Calculated properties

formula, system, functional, remark, segregation energy from the same sort of site in bulk MoSi2 (negative if bound) at the most stable site [eV]
C11b MoSi2 bicrystal with Al-for-Si substitution at its (112)[1-10] symmetric tilt boundary, solute coverage 1.22 atoms/nm², DFT-r2SCAN, not checked against measurements, -0.10